DFT results

r2SCAN+rVV10 gives monoclinic PtGeSe$_{4}$ (C2/m) a heat of formation of -0.37 eV/atom.
r2SCAN meta-GGA predicts that rhombohedral CaHfN$_{2}$ (R$\bar{3}$m) has a heat of formation of -1.82 eV/atom.
r2SCAN+U predicts that elpasolite-type (NH$_{4}$)$_{2}$NaCrF$_{6}$ has a heat of formation of -1.67 eV/atom.
r2SCAN meta-GGA gives rhombohedral CaSn(CO$_{3}$)$_{2}$ (R$\bar{3}$) a heat of formation of -1.87 eV/atom.
r2SCAN+rVV10 gives CsErS2 (R-3m) a heat of formation of -2.18 eV/atom.
r2SCAN+U gives MoO6Sr2Ti (C2/m) a heat of formation of -3.04 eV/atom.
Experimentally, NaAlSi2O6 (C2/c) has a formation enthalpy of -3032.8 kJ/mol, or -3.1432 eV/atom (jadeite, 298 K). r2SCAN meta-GGA gives jadeite (NaAlSi$_{2}$O$_{6}$) (C2/c) a heat of formation of -3.01 eV/atom.
r2SCAN meta-GGA gives monoclinic SrAlSiN$_{3}$ (P2$_{1}$) a heat of formation of -1.47 eV/atom.
r2SCAN meta-GGA gives Cs2MgH4 (I4/mmm) a heat of formation of -0.33 eV/atom.
r2SCAN meta-GGA gives AgTiF5 (Immm) a heat of formation of -2.96 eV/atom.
As measured, VO2 (P21/c) has a formation enthalpy of -713 kJ/mol (298 K). r2SCAN+U gives monoclinic VO$_{2}$ (C2/m) a heat of formation of -2.45 eV/atom.
r2SCAN+rVV10 predicts that monoclinic Y$_{6}$C$_{2}$N (C2/m) has a heat of formation of -0.72 eV/atom.